Compound  Space group  Functional  Result
hexagonal FrLuSe2  P63/mmc, no. 194  DFT-r2SCAN  volume per atom 32.0 Å^3/atom
Ga4BP5  I-4m2  PET-MAD-S 1.6 (machine-learned potential)  formation energy -0.38 eV/atom